At the r2SCAN meta-GGA level, intermetallic Ti2Sn (I4/mmm, No. 139) shows an imaginary part of the interband dielectric function at 3 eV of 15 and an imaginary part of the interband dielectric function at 5 eV of 10.
According to r2SCAN meta-GGA, lithium calcium uranium sulfide (Li2Ca2US6) (C2/m, No. 12) has a mean Li Bader volume of 4.0 Å3, a mean Ca Bader volume of 13.3 Å3, a mean U Bader volume of 17.1 Å3 and a mean S Bader volume of 33.4 Å3.
According to r2SCAN meta-GGA, intermetallic V6CoIr5 (C2/m, No. 12) has a N(E_F) of 0.52 per eV per atom.
At the r2SCAN+SOC level, selenium (Cc, No. 9) shows a spin splitting of the valence band of 68 meV, a valence-band spin-splitting constant of 0.46 eV Å and a SOC-induced conduction-band spin splitting of 75 meV.